Compound	Symmetry	System	Functional	Remark	Diffusion activation energy at constant vacancy concentration [eV]
cubic TiN	Fm-3m	vacancy-mediated migration of Os, on N's site, paired with a vacancy of N	optB86b-vdW on r2SCAN geometries	the same calculation in r2SCAN missed its lab check	2.41
trigonal V2N	P-31m	vacancy-mediated migration of Mg, on V's site, paired with a vacancy of V	optB86b-vdW on r2SCAN geometries	the same calculation in r2SCAN missed its lab check	2.45
orthorhombic Ni2Si	Pnma	vacancy-mediated migration of Cd, on Ni's site, paired with a vacancy of Ni, axes b < a < c	RPBE on r2SCAN geometries	the same calculation in r2SCAN missed its lab check	0.92
PtAl2	Fm-3m	Sc migration by the vacancy mechanism, on Al's site, paired with a vacancy of Al	optB86b-vdW on r2SCAN geometries	the same calculation in r2SCAN missed its lab check	0.75
hexagonal Ti2AlN	P63/mmc	vacancy-mediated migration of Ca, on Al's site, paired with a vacancy of Al	RPBE on r2SCAN geometries	the same calculation in r2SCAN missed its lab check	0.52
hexagonal Ti2AlC	P63/mmc	vacancy-mediated migration of Nb, on Al's site, paired with a vacancy of Al	PBEsol on r2SCAN geometries	the same calculation in r2SCAN missed its lab check; an upper bound	0.57
trigonal Ni2Al3	P-3m1	vacancy-mediated migration of Ta, on Al's site, paired with a vacancy of Al	r2SCAN	this method missed its lab check	0.64
orthorhombic ZrSi2	Cmcm	vacancy-mediated migration of Pt, on Si's site, paired with a vacancy of Si, axes c < a < b	optB86b-vdW on r2SCAN geometries	the same calculation in r2SCAN missed its lab check	1.96
cubic RuAl	Pm-3m	vacancy-mediated migration of Cr, on Al's site, paired with a vacancy of Al	optB86b-vdW on r2SCAN geometries	the same calculation in r2SCAN missed its lab check; the vacancy wasn't relaxed in its final electronic state	3.35
Ru2Al3	I4/mmm	Y migration by the vacancy mechanism, on Ru's site, paired with a vacancy of Ru	PBEsol on r2SCAN geometries	the same calculation in r2SCAN missed its lab check; an upper bound	2.46
NbC	Fm-3m	Mn migration by the vacancy mechanism, on Nb's site, paired with a vacancy of Nb	r2SCAN	this method missed its lab check	4.37
hexagonal Ti3SiC2	P63/mmc	vacancy-mediated migration of Ge, on Si's site, paired with a vacancy of Si	r2SCAN	this method missed its lab check	0.66
IrAl	Pm-3m	Pd migration by the vacancy mechanism, on Al's site, paired with a vacancy of Al	r2SCAN	this method missed its lab check; the ideal crystal is unstable in this method; may not be converged with the cell's size	3.62
hexagonal NbSi2	P6222	vacancy-mediated migration of Ti, on Nb's site, paired with a vacancy of Nb	PBEsol on r2SCAN geometries	the same calculation in r2SCAN missed its lab check; an upper bound	4.76
HfC	Fm-3m	Cr migration by the vacancy mechanism, on Hf's site, paired with a vacancy of Hf	r2SCAN	this method missed its lab check; a lower path may be missing	4.10
hexagonal VN	P-6m2	vacancy-mediated migration of Ni, on N's site, paired with a vacancy of N	optB86b-vdW on r2SCAN geometries	the same calculation in r2SCAN missed its lab check; a lower path may be missing	2.25
cubic Mo3Si	Pm-3n	vacancy-mediated migration of Ti, on Mo's site, paired with a vacancy of Mo	r2SCAN	this method missed its lab check	3.29
hexagonal TiB2	P6/mmm	vacancy-mediated migration of vanadium, on Ti's site, paired with a vacancy of Ti	PBEsol on r2SCAN geometries	the same calculation in r2SCAN missed its lab check; may not be converged with the cell's size	6.12
hexagonal TaN	P-6m2	vacancy-mediated migration of K, on Ta's site, paired with a vacancy of Ta	RPBE on r2SCAN geometries	the same calculation in r2SCAN missed its lab check; a structure wasn't relaxed in its final electronic state	2.74
cubic NiSi2	Fm-3m	vacancy-mediated migration of Fe, on Ni's site, paired with a vacancy of Ni	optB86b-vdW on r2SCAN geometries	the same calculation in r2SCAN missed its lab check	4.18
orthorhombic MoN	Pnma	vacancy-mediated migration of Ir, on Mo's site, paired with a vacancy of Mo, axes b < c < a	PBEsol on r2SCAN geometries	the same calculation in r2SCAN missed its lab check; the perfect host can distort, which makes this less sure	2.66
hexagonal Pd2Si	P-62m	vacancy-mediated migration of Sb, on Pd's site, paired with a vacancy of Pd	optB86b-vdW on r2SCAN geometries	the same calculation in r2SCAN missed its lab check; the whole cell distorts, so it may depend on the cell's size; an upper bound	0.79
orthorhombic Mo2C	Pbcn	vacancy-mediated migration of Sn, on Mo's site, paired with a vacancy of Mo, axes a < c < b	r2SCAN	this method missed its lab check	2.41
IrSi	Pnma	Ti migration by the vacancy mechanism, on Ir's site, paired with a vacancy of Ir, axes b < a < c	optB86b-vdW on r2SCAN geometries	the same calculation in r2SCAN missed its lab check; an upper bound	2.74
hexagonal NbN	P-6m2	vacancy-mediated migration of Pt, on Nb's site, paired with a vacancy of Nb	r2SCAN	this method missed its lab check	2.12
orthorhombic TiSi2	Cmcm	vacancy-mediated migration of Be, on Si's site, paired with a vacancy of Si, axes a < c < b	optB86b-vdW on r2SCAN geometries	the same calculation in r2SCAN missed its lab check	1.15
hexagonal Ta2AlC	P63/mmc	vacancy-mediated migration of Pt, on Al's site, paired with a vacancy of Al	r2SCAN	this method missed its lab check	0.79
orthorhombic TiSi	Pnma	vacancy-mediated migration of Cu, on Ti's site, paired with a vacancy of Ti, axes b < c < a	r2SCAN	this method missed its lab check	2.85
Ta2C	P-3m1	Pt migration by the vacancy mechanism, on Ta's site, paired with a vacancy of Ta	RPBE on r2SCAN geometries	the same calculation in r2SCAN missed its lab check	1.90
hexagonal TaSi2	P6222	vacancy-mediated migration of Os, on Ta's site, paired with a vacancy of Ta	r2SCAN	this method missed its lab check; an upper bound	5.61
W2C	P-31m	Hf migration by the vacancy mechanism, on W's site, paired with a vacancy of W	optB86b-vdW on r2SCAN geometries	the same calculation in r2SCAN missed its lab check	2.94
cubic ScAl	Pm-3m	vacancy-mediated migration of Cd, on Sc's site, paired with a vacancy of Sc	RPBE on r2SCAN geometries	the same calculation in r2SCAN missed its lab check; the whole cell distorts, so it may depend on the cell's size; an upper bound	1.19